Computed values

formula; space group; system; theory; remark; result
PbSb2O6; P-31m; +1.6% biaxial strain in the (10-10) plane; r2SCAN+rVV10+SOC; -; "harmonic average of the effective mass of holes over crystal directions 0.669 m_0; E_strained − E_unstrained 3.856 meV atom⁻¹; average in-plane stress (tensile positive) 2.623 GPa"
GeSiO4; I-4; -; r²SCAN; doubtful; harmonic average of the effective mass of holes over crystal directions 5.644 m_0
TeGeO4; Cmmm, orthorhombic; -; r2SCAN+rVV10; -; harmonic average of the effective mass of holes over crystal directions 0.565 m_0
MgCdTe2; P3m1; -0.75% biaxial strain in the (0001) plane; WC; -; harmonic average of the effective mass of holes over crystal directions 0.281 m_0
In2AlBN4; Cm; on the lattice of Ga2AlBN4; r²SCAN; -; harmonic average of the effective mass of holes over crystal directions 1.139 m_0
K4ZnHgCl8; Pm, monoclinic; -; r2SCAN+rVV10; doubtful; harmonic average of the effective mass of holes over crystal directions 1.377 m_0
ScInAl2O6; P-3m1, trigonal; pressure: 6 GPa; TPSS; -; harmonic average of the effective mass of holes over crystal directions 1.545 m_0
ordered W0.25Mo0.75Te2; Imm2, orthorhombic; -; optB88-vdW; -; harmonic average of the effective mass of holes over crystal directions 1.359 m_0
Li3PS4; I-42m, tetragonal; (110) biaxial strain, ε = -0.75%; PBE+D3(BJ); doubtful; harmonic average of the effective mass of holes over crystal directions 1.416 m_0
As4S3Te3; R3m; -; PBE+D3(BJ); doubtful: the gap is so narrow that the bands may be inverted; harmonic average of the effective mass of holes over crystal directions 0.184 m_0
PbSeO4; C2/c, monoclinic; -; revPBE; doubtful; harmonic average of the effective mass of holes over crystal directions 0.934 m_0
CaH12O6Br2; P321, trigonal; -; DFT-LDA; -; harmonic average of the effective mass of holes over crystal directions 1.286 m_0
MgTiO3; C2/m, monoclinic; (001) biaxial strain, ε = +2%; GGA-PBE; -; harmonic average of the effective mass of holes over crystal directions 2.670 m_0
MgV2O6; C2/m; +1.6% uniaxial strain along [100], other dimensions held; GGA-PBEsol; -; "harmonic average of the effective mass of holes over crystal directions 3.282 m_0; E_strained − E_unstrained 0.453 meV atom⁻¹; uniaxial stress (tension positive) 0.925 GPa"
ordered AlAs0.25Sb0.75; P-4m2, tetragonal; -; r²SCAN; -; harmonic average of the effective mass of holes over crystal directions 0.203 m_0
LuAlO3; Imma, orthorhombic; applied [100]–[010] shear of +4.5%; GGA-PBEsol; -; "harmonic average of the effective mass of holes over crystal directions 1.013 m_0; E_strained − E_unstrained 5.797 meV atom⁻¹; shearing stress 4.237 GPa"
Sr2Ca2As2O; Imm2, orthorhombic; -; GGA-PBEsol; -; "harmonic average of the effective mass of holes over crystal directions 0.312 m_0; G_Hill 34.33 GPa; polycrystalline Young's modulus (Hill) 84.67 GPa"
Hf3TiSe8; -; sheet, +1% uniaxial strain in its plane, at right angles to a shortest lattice vector; GLLB-SC; -; harmonic average of the effective mass of holes over crystal directions 0.196 m_0
Hf2ZrS6; -; freestanding sheet, biaxially strained in plane by -2%; GGA-PBE; -; harmonic average of the effective mass of holes over crystal directions 0.238 m_0
MgHgSeTe; Pmm2, orthorhombic; lattice parameters set to MgMnSeTe values; GGA-PBEsol; -; harmonic average of the effective mass of holes over crystal directions 0.165 m_0
ScGe2SbTe5; P3m1, trigonal; under biaxial strain of -2.4% in the (0001) plane, other dimensions fixed; rVV10; -; "harmonic average of the effective mass of holes over crystal directions 0.112 m_0; E_strained − E_unstrained 11.58 meV atom⁻¹; average in-plane stress (tensile positive) -2.667 GPa"
TiSiO4; C2/m; +3% uniaxial strain along [010]; r²SCAN; -; "harmonic average of the effective mass of holes over crystal directions 1.964 m_0; E_strained − E_unstrained 8.246 meV atom⁻¹; uniaxial stress (tension positive) 9.167 GPa"
HfWO5; Pmc21, orthorhombic; lattice parameters set to TiWO5 values; r²SCAN; doubtful; harmonic average of the effective mass of holes over crystal directions 4.220 m_0
2H-CuInO2; P63/mmc; -; GGA-PBEsol; doubtful; harmonic average of the effective mass of holes over crystal directions 2.700 m_0
cubic K2SiF6; Fm-3m; +1.6% uniaxial strain along [001], other dimensions held; r2SCAN+D3(BJ); doubtful; harmonic average of the effective mass of holes over crystal directions 6.697 m_0
NaKTaNbO6; R3, rhombohedral; -; LDA+U; doubtful; harmonic average of the effective mass of holes over crystal directions 1.879 m_0
PbGeSTe; R3m; -; GGA-PBEsol; -; "harmonic average of the effective mass of holes over crystal directions 0.120 m_0; G_Hill 24.90 GPa; polycrystalline Young's modulus (Hill) 62.41 GPa; C11 86.51 GPa; C12 25.56 GPa"
KLaSn2O6; P4/mmm, tetragonal; -; r²SCAN; doubtful; harmonic average of the effective mass of holes over crystal directions 1.953 m_0
HfSiO4; Pmmm, orthorhombic; pressure: 5 GPa; r²SCAN; -; harmonic average of the effective mass of holes over crystal directions 2.196 m_0
CuC5N3H4S; P21, monoclinic; pressure: 4 GPa; PBE+D3; doubtful; harmonic average of the effective mass of holes over crystal directions 1.523 m_0
ordered Sn0.25Si0.75C; P-43m, cubic; -; GGA-PBEsol; -; "harmonic average of the effective mass of holes over crystal directions 0.600 m_0; G_Hill 147.7 GPa; polycrystalline Young's modulus (Hill) 354.3 GPa; C11 331.6 GPa; C12 128.7 GPa"
RbGeBrI2; Cm, monoclinic; -; GGA-PBE; -; harmonic average of the effective mass of holes over crystal directions 0.324 m_0